DFT results

Pt at an Si lattice site, negative Frank partial (vacancy type), in silicon (Si) in Fd-3m (Burgers vector 1/3⟨111⟩, line along ⟨110⟩, fault plane (111), core structure: 5/7 ring, with every atom fourfold, one defect per 15.4 Å of line) was studied in dielectric-dependent r2SCAN hybrid on r2SCAN geometries (remark: the same calculation in r2SCAN missed its lab check), where its E_b to the dislocation (q = 0, E_b > 0 attractive) equals 1.63 eV.
Ti substituting for Si at the C core of the Lomer edge dislocation in silicon carbide (SiC) in F-43m (Burgers vector 1/2⟨110⟩, line along ⟨110⟩, glide plane (001), core structure: 5/7 ring, one defect per 12.3 Å of line) was studied in r²SCAN (remark: this method missed its lab check in Si; the crystal between the cell's cores is strongly sheared), where its E_b to the dislocation (q = 0, E_b > 0 attractive) equals 1.31 eV.